Simulation summary

Within optB88-vdW, rhombohedral Cr3 Mg1 S8 V1 [R3m] is found to have a largest atomic spin magnetic moment of 2.709 μB.

ScCuOS [R-3m] was studied in TASK, where its calculated min. direct gap equals 2.336 eV.

Nb2Sn3Se10 [C2/m] (on the lattice of Nb2Sn3S10) was studied in rVV10, where its density of states N(E) averaged over approximately EF ± 0.4 eV equals 0.341 states/eV per atom.

Within MACE-MPA-0 (machine-learned potential), MnCu2Ga [Fm-3m] (started as I4/mmm) is found to have a mean atomic volume of 13.4 Å^3/atom.

monoclinic Ag1 Nb4 Ru5 [C2/m] was studied in r²SCAN, where its mean atomic volume equals 15.8 Å^3/atom.

Within PET-OMAD-S (machine-learned potential), tetragonal C1 Mo1 N1 Ti1 [P4/mmm] is found to have a minimum optical phonon frequency ω_min at the Γ point (imaginary modes negative) of 122.7 cm^-1.

Al6BAs7 [R3m] (on the lattice of Al6BP7) was studied in r²SCAN, where its effective mass of electrons equals 0.17 m₀.

Within SevenNet-l3i5 (machine-learned potential), Rh2CuAl3 [P4/mmm] (remark: without LO-TO splitting) is found to have a top zone-centre optical mode of 365 cm^-1.